{"formula": "4H-carborundum", "sg": "P63mc, no. 186", "case": "oxygen-phosphorus pair (O_C–P_Si), 4H polytype, charge +2, Cs symmetry", "xc": "r²SCAN", "interatomic distance d_P–C from the defect P, averaged over 3 adjacent C atoms [Å]": 1.788, "interatomic distance d_O–Si from the defect O, averaged over 3 adjacent Si atoms [Å]": 1.845, "net spin magnetic moment [μ_B]": 1}